Calculated properties

r2SCAN+rVV10 gives Cd2In2Se5 [R3m] (no spin) a V/N of 27.6 Å³ per atom.

r2SCAN+rVV10 gives monoclinic Gd4InAl3Ta2O16 [P21] a V/N of 12.1 Å³ per atom.

DFT (r2SCAN) gives orthorhombic Ca2TiO4 [Pbca] a V/N of 12.4 Å³ per atom.

r2SCAN+rVV10 predicts that BAsO3 [P-3] has a V/N of 13.9 Å³ per atom.